{"compound": "P-43m Cu3TaSe4(100) on I-4 Cu2ZnSnS4(001)", "method": "r2SCAN+rVV10 with HSE06 band edges", "valence offset (film less substrate) [eV]": -0.978, "conduction offset (film less substrate) [eV]": 0.0874}
{"compound": "Au (111) on ZrSiO4 (101) (zircon type)", "method": "r2SCAN+rVV10", "spacing [Å]": 2.56}
{"compound": "AgInS2 (110) on top of CuInSe2 (110), lattice match 2", "method": "r2SCAN+rVV10", "work of separation [J/m²]": 1.12, "shortest distance across [Å]": 2.27, "interface dipole [eV]": 0.213}
{"compound": "Bi2Se3 (0001) on top of In2Si2O7 (010)", "method": "r2SCAN+rVV10", "work of separation [J/m²]": 0.489, "shortest distance across [Å]": 2.75, "interface dipole [eV]": -0.880}
{"compound": "ReB2-type MnB2", "space_group": "P63/mmc", "system": "no spin", "method": "DFT (r2SCAN)", "density [g/cm³]": 5.56, "cohesive energy [eV/atom]": 5.43, "states at Fermi level [per eV per atom]": 0.297, "observed": "MnB2 (P6/mmm): density = 5.3 g/cm³"}
{"compound": "PbI2 (0001)/InSb (111)A interface", "method": "r2SCAN+rVV10 with HSE06 band edges", "valence offset (film less substrate) [eV]": -2.48, "conduction offset (film less substrate) [eV]": -0.494}
{"compound": "1L-SnSe2/1L-SnSb2Te4", "method": "r2SCAN+rVV10 with HSE06 band edges", "remark": "unreliable, as it has next to no gap; this method failed a lab check: barrier for holes", "hole barrier from the lower sheet into the upper [eV]": 1.32}
{"compound": "Cd (0001) on MgO (110) (rock salt type)", "method": "r2SCAN+rVV10", "remark": "this method failed a lab check: a work of adhesion's change between two substrates", "work of separation [J/m²]": 1.03, "work of adhesion (at most twice the metal's surface energy) [J/m²]": 0.919, "contact angle [degrees]": 0}